Computed values

Within ωB97M-V/SMD//B3LYP-D4 with no outer waters, the aqueous conversion of [Fe(C3H2O4)(H2O)4] (octahedral, quintet, ligand bound by 2 carboxyl O) to [Fe(C3H2O4)(H2O)5] (octahedral, quintet, ligand bound by 1 carboxyl O) (balanced by liquid water; ligand, in any protonation state: malonate) (remark: not checked against measurements) is found to have a ΔG° at 25 °C of 22.3 kJ mol⁻¹. the gas-phase reaction TaCl4(OMe) → TaCl3(OMe) + Cl was studied in CCSD(T)//PBE0-D3(BJ), where its DH_298 (bond dissociation enthalpy) equals 377.9 kJ mol⁻¹. Within r²SCAN, a freestanding [111]-oriented nanowire, 0.75 nm in diameter, of cubic Nb (space group Im-3m) (7 atoms per repeat, 300 K, current along the wire, by projection on atomic spheres) (remark: magnetic here, unlike the bulk, perhaps spuriously) is found to have a ballistic conductance projected onto the under-coordinated atoms, normalised to the total of 96.0 %. the gas-phase silylation MoO2Cl2 + SiHCl3 → MoO2(SiCl3)Cl + HCl was studied in ωB97M-V//ωB97X-D3(BJ) (remark: not checked against measurements; a species has a lower, rearranged form), where its H(products) − H(reactants) at 298 K equals 112.3 kJ mol⁻¹, its reaction Gibbs energy ΔrG at 100 °C and 1 bar equals 116.5 kJ mol⁻¹, its reaction Gibbs energy ΔrG at 200 °C and 1 bar equals 118.8 kJ mol⁻¹, its reaction Gibbs energy ΔrG at 300 °C and 1 bar equals 121.2 kJ mol⁻¹ and its reaction Gibbs energy ΔrG at 400 °C and 1 bar equals 123.7 kJ mol⁻¹. Within ωB97M-V/SMD//B3LYP-D4, the second intermediate in the aqueous cleavage of the Si-O bond of Si(OH)2F-OSi(OH)3 (a cluster model of SiO2) by HF with H3PO4 (3 further explicit waters, etchant at 1 mol/L, its parts already together, associative path; at this point: adduct) is found to have a Si(central)–O(leaving) Wiberg index of 0.42, an IAO atomic charge at the Si centre of 1.99 e and a charge of the departing O atom in the intrinsic atomic orbital basis of -0.89 e. the gas-phase reaction Zr(NMe2)3(O2CH) → Zr(NMe2)3 + O2CH was studied in a collision-limit estimate on r²SCAN-D4//PBE0-D3(BJ) (remark: not checked against measurements; the functionals disagree widely), where its log10 of an upper bound on the high-pressure rate constant in s⁻¹ at 200 °C equals -36.6, its log10 of an upper bound on the high-pressure rate constant in s⁻¹ at 300 °C equals -26.9 and its log10 of an upper bound on the high-pressure rate constant in s⁻¹ at 400 °C equals -20.0. an O vacancy in amorphous In-Ga-Zn oxide (In:Ga:Zn = 1:4:1) (Fermi level at the conduction band minimum, against ½O2) was studied in DD-PBE0 (remark: a learned potential made the glass; not checked against measurements), where its standard deviation across samples of the minimum formation energy over all sites, charge +2 equals 0.36 eV and its standard deviation across samples of the minimum formation energy over all sites, charge 0 equals 0.27 eV. Within RPBE//rev-vdW-DF2, the reaction between adsorbed Al(CH3CH(CH2)CH3)2 and adsorbed CuI that yields adsorbed Al(CH3CH(CH2)CH3)2I and an adsorbed Cu atom on the Al-terminated (001) surface of θ-CuAl2 (remark: this method puts whole depositions too far uphill; the surface itself rearranges) is found to have a surface reaction energy ΔE, each adsorbate in its own cell of 0.35 eV.